Computed values

We ran HSE06 hybrid DFT on CaCuRhO4 (Imma) and found that its calculated E_g (direct) is 0.78 eV.

When Ag2Br2F (Pnma) is calculated with r2SCAN meta-GGA, the bare Drude plasma energy is 1.80 eV, the unscreened plasma energy (minimum over polarisation directions) is 0.92 eV, the lowest plasmon frequency is 2.42 eV, the transparency window width above the plasmon energy is 1.79 eV, the Q_LSP (−ε′/ε″) at 633 nm is 0.13 and the solar absorptance α_s (opaque) is 62 %.